DFT results

Q: What does RPBE on rescaled r²SCAN geometries give for cleavage through a sheet of Ta on Ru sites in the (0001) plane of Ru (space group P63/mmc) (7.9 Ta per nm² or 1 per 2 primitive cells of the plane, neutral cell, cut between atomic planes 2.13 Å apart) (remark: the same calculation in r2SCAN missed its lab check)?
A: The relaxed ΔW_sep per Ta atom (bulk-to-surface E_seg, negative if embrittling) is -0.05 eV and the relative change in relaxed cleavage energy compared with the pristine crystal is -1.4 %.